Computed values

Q: What does PBEsol give for Eu substituting for Sr in Ba3SrPt (R-3m) (1 in 7) (remark: doubtful)?
A: The D(E) averaged from about 0.4 eV below to about 0.4 eV above E$_{F}$ is 0.854 states/eV per atom.

Q: What does r2SCAN give for Pt$_{5}$SSe$_{8}$Te (P3m1, trigonal)?
A: The D(E) averaged from about 0.4 eV below to about 0.4 eV above E$_{F}$ is 0.249 states/eV per atom.

Task: estimate the r2SCAN result for Ta$_{4}$NbPt (Amm2, orthorhombic).
Answer: D(E) averaged from about 0.4 eV below to about 0.4 eV above E$_{F}$ 0.765 states/eV per atom

Task: estimate the HSE06 result for ScAgZn$_{2}$ (F$\bar{4}$3m, cubic).
Answer: D(E) averaged from about 0.4 eV below to about 0.4 eV above E$_{F}$ 0.337 states/eV per atom

Q: What does HSE06 give for a Sr-for-Ca substitution (13-fold site) in Ca$_{4}$In$_{2}$O (I4$_{1}$/amd, tetragonal) (1 in every 16 substituted)?
A: The D(E) averaged from about 0.4 eV below to about 0.4 eV above E$_{F}$ is 0.244 states/eV per atom.

Task: estimate the SG4 result for a Zr-for-Sc substitution (5-fold site) in Sc$_{5}$Te$_{3}$ (P6$_{3}$/mcm, hexagonal) (1 in every 20 substituted).
Answer: D(E) averaged from about 0.4 eV below to about 0.4 eV above E$_{F}$ 0.908 states/eV per atom

Q: What does r2SCAN+D3(BJ)-ATM give for a neutral N vacancy (site 6 of 6) in Zr$_{2}$Ti$_{3}$NbN$_{6}$ (Pmm2, orthorhombic) (48 atoms/cell)?
A: The D(E) averaged from about 0.4 eV below to about 0.4 eV above E$_{F}$ is 0.412 states/eV per atom.

Q: What does MS1 give for an Ag-for-W substitution in WRh$_{3}$ (P6$_{3}$/mmc, hexagonal) (1 in every 6 substituted)?
A: The D(E) averaged from about 0.4 eV below to about 0.4 eV above E$_{F}$ is 0.762 states/eV per atom.

Q: What does PBEsol give for a Te-for-Sb substitution in GaAlSb$_{2}$ (C222, orthorhombic) (10% Te-doped)?
A: The D(E) averaged from about 0.4 eV below to about 0.4 eV above E$_{F}$ is 0.388 states/eV per atom.

Q: What does PBEsol give for a neutral Ge-on-Ti antisite (next to 4 Ge and 1 Si) in Ti$_{2}$V$_{2}$GeSi (P4mm, tetragonal) (24 atoms/cell)?
A: The D(E) averaged from about 0.4 eV below to about 0.4 eV above E$_{F}$ is 0.651 states/eV per atom.

Q: What does r2SCAN give for a neutral Rh-on-Hf antisite in HfTiMnRh (P4mm, tetragonal) (32 atoms/cell)?
A: The D(E) averaged from about 0.4 eV below to about 0.4 eV above E$_{F}$ is 0.537 states/eV per atom.

Q: What does PBEsol give for Cu$_{5}$Si$_{2}$S$_{7}$ (P1, triclinic)?
A: The D(E) averaged from about 0.4 eV below to about 0.4 eV above E$_{F}$ is 0.406 states/eV per atom.

Task: estimate the vdW-DF-cx result for Li$_{3}$BaTa$_{4}$O$_{12}$ (Im$\bar{3}$, cubic) (remark: doubtful: the average over energy may be far from the value at the Fermi level itself, and can even change the other way).
Answer: D(E) averaged from about 0.4 eV below to about 0.4 eV above E$_{F}$ 0.137 states/eV per atom

Q: What does BLYP give for a neutral Pd-on-W antisite in WPd6Zn (P4/mmm) (32-atom cell)?
A: The D(E) averaged from about 0.4 eV below to about 0.4 eV above E$_{F}$ is 0.643 states/eV per atom.

Task: estimate the PBEsol result for TaW3Mo2 (P4/mmm).
Answer: D(E) averaged from about 0.4 eV below to about 0.4 eV above E$_{F}$ 0.456 states/eV per atom, G$_{Hill}$ 138.8 GPa, VRH Young's modulus 358.9 GPa, C$_{11}$ 507.9 GPa, C$_{12}$ 183.5 GPa and C$_{13}$ 178.4 GPa

Q: What does r2SCAN+D3(BJ) give for a Sb-for-Te substitution (site 2 of 3) in Hf$_{2}$STe$_{3}$ (Pm, monoclinic) (1 in every 12 substituted)?
A: The D(E) averaged from about 0.4 eV below to about 0.4 eV above E$_{F}$ is 0.229 states/eV per atom.

Task: estimate the r2SCAN+SOC result for a Sb-for-Nb substitution in Zr$_{3}$NbC$_{2}$N$_{2}$ (P$\bar{6}$m2, hexagonal) (1 in every 4 substituted).
Answer: D(E) averaged from about 0.4 eV below to about 0.4 eV above E$_{F}$ 0.317 states/eV per atom

Task: estimate the vdW-DF3-opt1 result for α-SnO (P4/nmm).
Answer: D(E) averaged from about 0.4 eV below to about 0.4 eV above E$_{F}$ 0.044 states/eV per atom

Q: What does LDA give for a C-for-N substitution in antiperovskite La$_{3}$InN (25% C-doped)?
A: The D(E) averaged from about 0.4 eV below to about 0.4 eV above E$_{F}$ is 0.629 states/eV per atom.

Q: What does r2SCAN-L give for Zr$_{2}$Al$_{3}$ (Fdd2, orthorhombic)?
A: The D(E) averaged from about 0.4 eV below to about 0.4 eV above E$_{F}$ is 0.573 states/eV per atom.

Task: estimate the HSE06 result for a neutral Ti vacancy in TiV$_{3}$ (Fm$\bar{3}$m, cubic) (32 atoms/cell).
Answer: D(E) averaged from about 0.4 eV below to about 0.4 eV above E$_{F}$ 1.175 states/eV per atom

Task: estimate the HSE06 result for a neutral Zn-on-La antisite in La$_{2}$ZnGe (Fm$\bar{3}$m, cubic) (32 atoms/cell) (remark: doubtful: the average over energy may be far from the value at the Fermi level itself, and can even change the other way).
Answer: D(E) averaged from about 0.4 eV below to about 0.4 eV above E$_{F}$ 0.505 states/eV per atom

Q: What does PBEsol give for a Li-for-Bi substitution (site 1 of 2) in rhombohedral barium bismuth oxide (R$\bar{3}$, rhombohedral) (1 in every 6 substituted)?
A: The D(E) averaged from about 0.4 eV below to about 0.4 eV above E$_{F}$ is 0.075 states/eV per atom.

Task: estimate the HSE06 result for an Al-for-Sn substitution (5-fold site) in Sr$_{2}$Rh$_{4}$ZnSn$_{3}$ (P$\bar{4}$m2, tetragonal) (8.33% Al-doped).
Answer: D(E) averaged from about 0.4 eV below to about 0.4 eV above E$_{F}$ 0.353 states/eV per atom

Q: What does PBEsol give for Ta4Pb4SeS7 (Cm)?
A: The D(E) averaged from about 0.4 eV below to about 0.4 eV above E$_{F}$ is 0.340 states/eV per atom and the enthalpy of mixing ΔH$_{mix}$ from the P63/mmc end members TaPbSe$_{2}$ and TaPbS$_{2}$ is 1.763 meV/atom.

Q: What does MS-B86bl give for a Ca-for-Ba substitution in Ba$_{2}$Sr$_{2}$Zn (I4/mmm, tetragonal) (25% Ca-doped)?
A: The D(E) averaged from about 0.4 eV below to about 0.4 eV above E$_{F}$ is 1.068 states/eV per atom.

Q: What does r2SCAN give for a C-for-O substitution (site 3 of 3) in KBa$_{3}$Nb$_{4}$O$_{12}$ (P4/mmm, tetragonal) (1 in every 24 substituted)?
A: The D(E) averaged from about 0.4 eV below to about 0.4 eV above E$_{F}$ is 0.191 states/eV per atom.

Q: What does mBEEF give for a Cl-for-O substitution in Ra$_{2}$CaPtO$_{6}$ (Fm$\bar{3}$m, cubic) (1 in every 24 substituted)?
A: The D(E) averaged from about 0.4 eV below to about 0.4 eV above E$_{F}$ is 0.657 states/eV per atom.

Task: estimate the r2SCAN+SOC result for a C-for-N substitution (next to 3 Al and 1 Mo) in MoAlN$_{2}$ (P3m1, trigonal) (12.5% C-doped).
Answer: D(E) averaged from about 0.4 eV below to about 0.4 eV above E$_{F}$ 0.550 states/eV per atom

Task: estimate the HSE06 result for a neutral Ge-on-Rh antisite (12-fold site) in SrRh$_{6}$Ge$_{3}$Si (P$\bar{6}$m2, hexagonal) (33 atoms/cell).
Answer: D(E) averaged from about 0.4 eV below to about 0.4 eV above E$_{F}$ 0.290 states/eV per atom

Q: What does PBEsol give for PtPdSi (Pnma, orthorhombic)?
A: The D(E) averaged from about 0.4 eV below to about 0.4 eV above E$_{F}$ is 0.187 states/eV per atom.

Q: What does r2SCAN give for a neutral Ca interstitial in CaIn$_{2}$Ga$_{2}$ (I4/mmm, tetragonal) (25 atoms/cell)?
A: The D(E) averaged from about 0.4 eV below to about 0.4 eV above E$_{F}$ is 0.365 states/eV per atom.